Compound	Case	Functional	Result
gas-phase reaction Al(CH3CH(CH3)O)(CH3)2 + Si(O)(OSiH3)2 → Al(OSi(OSiH3)2(OCH(CH3)2))(CH3)2	second reactant: a molecular model of a silanone, which is an Si=O; surface modeled: silica	ωB97X-D3(BJ)	length of the reacting Al–O bond in the first reactant 1.70 angstrom; Al–O Mayer bond order in the first reactant (reacting bond) 1.14; Hirshfeld partial charge on the Al atom of the first reactant 0.61 e
first intermediate in the aqueous cleavage of the Al-O bond of Al(OH)2(H2O)-OSi(OH)3 (a cluster model of a silicate of Al) by HF	3 further explicit waters, etchant at 1 mol/L, a path on which the metal first binds the new group; at this point: with the bond whole and a new group other than water on the metal	B3LYP-D4/C-PCM	Al-O bond distance (bond to the leaving group) 1.730 angstrom; Al-F bond length (entering group) 1.700 angstrom; angle between the newly formed bond and the leaving-group bond 111 deg
gaseous Al(OMe)3	-	PBE0-D3(BJ)	interatomic distance between the central aluminum atom and the oxygen atom of the ligand 1.678 angstrom; IAO atomic charge at the Al centre 1.50 e; QTAIM charge on the central Al 2.52 e
the gas-phase protolysis Al(CH3CH(CH3)O)(CH3)2 + HCl → Al(CH3)2Cl + CH3CH(CH3)OH	-	ωB97X-D3(BJ)	length of the reacting Al–O bond in the first reactant 1.70 angstrom; Al–O Mayer bond order in the first reactant (reacting bond) 1.14; Hirshfeld partial charge on the Al atom of the first reactant 0.61 e; r(H-Cl) for the reacting bond of reactant 2 1.28 angstrom; Mayer bond order of the reacting H-Cl bond in the second reactant 0.99
transition state of the gas-phase ligand exchange Cu(P(CH3)3)(acac) + AlH3 → CuH(P(CH3)3) + AlH2(acac)	singlet path, step 2 of 2; acac: acetylacetonate	ωB97X-D3(BJ)	d(Al–O) for the bond formed by the reaction 1.81 angstrom; Al–O Mayer BO (bond made in the reaction) 0.96
the gas-phase reaction Al(CH3CH(CH3)O)(CH3)2 + Si(OH)(OSiH3)3 → Al(CH3)2(OH) + Si(OSiH3)3(OCH(CH3)2)	second reactant: a molecular model of a lone silanol; surface modeled: silica	ωB97X-D3(BJ)	newly formed Al–O bond distance in product 1 1.71 angstrom; Mayer bond order of the first product's new aluminum–oxygen bond 1.19; first product's Hirshfeld charge on aluminum 0.62 e; length of the newly formed Si–O bond in the second product 1.62 angstrom; Si-O Mayer BO (bond formed, product 2) 1.22; Hirshfeld partial charge on Si at the reaction center of the second product 0.60 e
reactant complex of the gas-phase ligand exchange Cu(P(CH3)3)(acac) + AlH3 → CuH(P(CH3)3) + AlH2(acac)	singlet; acac: acetylacetonate	ωB97X-D3(BJ)	d(Al–O) for the bond formed by the reaction 1.88 angstrom; Al–O Mayer BO (bond made in the reaction) 0.54